| Crystal | Symmetry | Theory | Volume [Å³/atom] |
|---|---|---|---|
| W2Nb2VCr3C6 | Pm | GGA-PBEsol | 10.3 |
| PdIn4 | P4/nbm | CHGNet 0.3.0 (machine-learned potential) | 24.4 |